## breakdown of CHCHCCHCHCO already adsorbed on rhodium (100) into CHCHCCHCH* and CO*
harmonic transition-state theory on optB88-vdW//rev-vdW-DF2 results
remark: the same calculation in rev-vdW-DF2 missed its lab check on barriers
log10 kf(200 °C) in s⁻¹: 8.3
log10 kf(300 °C) in s⁻¹: 9.3
log10 kf(400 °C) in s⁻¹: 10.0
log10 of the backward rate constant in site⁻¹ s⁻¹ at 300 °C and unit coverages: 2.3

## reaction Ir(hfac)(CO)2* → Ir(CO)2* + hfac* on Ir(211) precovered with 2.2 B per nm², 1.82 nm² cell, hfac: hexafluoroacetylacetonate
harmonic transition-state theory on optB88-vdW//rev-vdW-DF2 results
remark: the same calculation in rev-vdW-DF2 missed its lab check on clean surfaces' barriers; DFT didn't follow the whole path; may be too fast, as any rise to the separated fragments isn't counted
log10 kf(200 °C) in s⁻¹: 3.8
log10 kf(300 °C) in s⁻¹: 5.4
log10 kf(400 °C) in s⁻¹: 6.6
log10 of the fraction of gas-phase collisions with the surface that lead to reaction at 300 °C: 0.0

## CF₂(ads) → CF(ads) + F(ads) on the Mo(110) surface
harmonic transition-state theory on rev-vdW-DF2 results
remark: this method missed its lab check on barriers; no saddle, as the path falls straight to the products
log10 kf(200 °C) in s⁻¹: 12.2
log10 kf(300 °C) in s⁻¹: 12.2
log10 kf(400 °C) in s⁻¹: 12.3
log10 of the backward rate constant in site⁻¹ s⁻¹ at 300 °C and unit coverages: -8.3

## the reaction Cu(acac)* + H* → Cu* + Hacac* on Al/Cu-terminated η2-CuAl(001) (axes b < c < a), Hacac: acetylacetone (enol), acac: acetylacetonate
harmonic transition-state theory on rev-vdW-DF2 results
remark: this method missed its lab check on barriers; the saddle is only one stage's, and another may be higher; DFT didn't follow the whole path
common logarithm of the rate constant of the forward reaction in s⁻¹ per site, at 200 °C and unit coverages: -3.7
common logarithm of the rate constant of the forward reaction in s⁻¹ per site, at 300 °C and unit coverages: -0.8
common logarithm of the rate constant of the forward reaction in s⁻¹ per site, at 400 °C and unit coverages: 1.2
log10 of the backward rate constant in site⁻¹ s⁻¹ at 300 °C and unit coverages: 2.8

## elementary step BH₃* → BH₂* + H* on the Ru(101̄5) surface precovered by 2.4 Me-amd nm⁻², 1.69 nm² cell, Me-amd: N,N'-dimethylacetamidinate
harmonic transition-state theory on optB88-vdW//rev-vdW-DF2 results
remark: the same calculation in rev-vdW-DF2 missed its lab check on clean surfaces' barriers
log10 kf(200 °C) in s⁻¹: 12.6
log10 kf(300 °C) in s⁻¹: 12.7
log10 kf(400 °C) in s⁻¹: 12.8
log10 of the backward rate constant in site⁻¹ s⁻¹ at 300 °C and unit coverages: 10.3

## reaction Al(iPr-amd)I* → Al(iPr-amd)* + I* on Al-terminated NiAl(100), iPr-amd: N,N'-diisopropylacetamidinate
harmonic transition-state theory on optB88-vdW//rev-vdW-DF2 results
remark: the same calculation in rev-vdW-DF2 missed its lab check on barriers; the barrier may be far too high, as the top wasn't joined to the reactant; no saddle, as the path falls straight to the products
log10 kf(200 °C) in s⁻¹: 8.6
log10 kf(300 °C) in s⁻¹: 9.3
log10 kf(400 °C) in s⁻¹: 9.8
log10 of the backward rate constant in site⁻¹ s⁻¹ at 300 °C and unit coverages: 7.6

## Zr(CH₃CH(CH₂)CH₃)I3* → ZrI₃* + CH₃CH(CH₂)CH₃* on the Al-terminated D0_23-ZrAl₃(110) surface
harmonic transition-state theory on RPBE//rev-vdW-DF2 results
remark: close to its periodic image, so may depend on the cell's size
log10 kf(200 °C) in s⁻¹: 8.6
log10 kf(300 °C) in s⁻¹: 9.4
log10 kf(400 °C) in s⁻¹: 9.9
log10 of the backward rate constant in site⁻¹ s⁻¹ at 300 °C and unit coverages: 5.9

## reaction Co(acac)3* → Co(CH3C(O)CC(CH3)O)(acac)2* + H* on Co/Si-terminated CoSi2(110), acac: acetylacetonate
harmonic transition-state theory on rev-vdW-DF2 results
remark: this method missed its lab check on barriers
log10 kf(200 °C) in s⁻¹: 6.9
log10 kf(300 °C) in s⁻¹: 8.0
log10 kf(400 °C) in s⁻¹: 8.8
log10 of the backward rate constant in site⁻¹ s⁻¹ at 300 °C and unit coverages: -3.2
log10 of the fraction of gas-phase collisions with the surface that lead to reaction at 300 °C: 0.0

## Al(N(CH₃)₂)3F* → Al(N(CH₃)₂)2F* + N(CH₃)₂* on the Al/Ru-terminated RuAl(110) surface
harmonic transition-state theory on r2SCAN+rVV10//rev-vdW-DF2 results
remark: the same calculation in rev-vdW-DF2 missed its lab check on barriers; the slab's lower magnetic state isn't used
log10 kf(200 °C) in s⁻¹: 10.5
log10 kf(300 °C) in s⁻¹: 10.8
log10 kf(400 °C) in s⁻¹: 11.1
log10 of the backward rate constant in site⁻¹ s⁻¹ at 300 °C and unit coverages: 6.1

## formation of Hf(N(CH₃)₂)3* and (Cp)* from Hf(N(CH₃)₂)3(Cp)* on HfN(100) terminated by both Hf and N atoms
harmonic transition-state theory on RPBE//rev-vdW-DF2 results
remark: a much lower path may exist; only an estimate, as no saddle converged; the reactant is unbound in this method, so this means little
log10 kf(200 °C) in s⁻¹: 5.7
log10 kf(300 °C) in s⁻¹: 7.3
log10 kf(400 °C) in s⁻¹: 8.4